Calculated properties

intermetallic CrRh3 (space group Pm-3m)
functional: SevenNet-l3i5 (machine-learned potential)
minimum optical phonon frequency ω_min at the Γ point (imaginary modes negative): 113.9 cm^-1